gas-phase bond fission of IrOCl yielding IrCl + O
functional: PBE0-D3(BJ)//ωB97X-D3(BJ)
remark: not checked against measurements
bond dissociation energy at 0 K: 5.07 eV